Computed values

Within DFT (PBEsol), the (100) surface of Hf5ZrN6 [C2/m] (20.3 Å film) is found to have a near-Fermi-level density of states (DOS, window half-width ≈ 0.2 eV) of 0.314 states/eV per atom.
Li<sub>3</sub>Ga<sub>2</sub> (0001) [R-3m, #166] (18.4 Å thick layer) was studied in DFT (PBE), where its work function Φ equals 4.25 eV.
Within DFT (PBE), manganese sulfide [R-3m, #166] is found to have a maximum atom-resolved spin moment of 4.145 μB. Measurements on MnS (α, Fm-3m) find an ordered moment of 5 μB (for Mn, 4.2 K).
Within DFT (PBEsol), a titanium-on-tantalum substitution (Ti<sub>Ta</sub>) in TaMoCo<sub>3</sub>Ni<sub>3</sub> [Amm2, #38] (1 out of 4) is found to have an a-axis length of 4.085 Å, a b of 5.065 Å, a lattice parameter c of 8.792 Å, an average nearest-neighbor distance at the 12-coordinate dopant site of 2.530 Å and a relative change in volume per atom of -0.622 %.
NaScSTe [R3m, #160] was studied in DFT (PBE), where its C13 equals 22.11 GPa, its C33 equals 64.54 GPa, its C44 equals 21.18 GPa, its polycrystalline Poisson's ratio ν (Hill average) equals 0.244, its longitudinal sound velocity v<sub>l</sub> (polycrystalline) equals 4.427 km/s and its polycrystalline transverse sound velocity equals 2.577 km/s.
A nanosheet of Sn<sub>2</sub>PtSSe<sub>5</sub> [Cm, #8] (1L) was studied in HSE06 hybrid DFT, where its theoretical minimum vertical band gap equals 2.397 eV.
ZrSn3S8 [P-3m1] was studied in PET-MAD-S 1.6+D3(BJ) (machine-learned potential), where its bulk modulus K equals 38 GPa.
antifluorite lithium selenide (110) (12.8 Å thick layer) was studied in DFT (PBE), where its surface energy σ equals 0.43 J/m^2.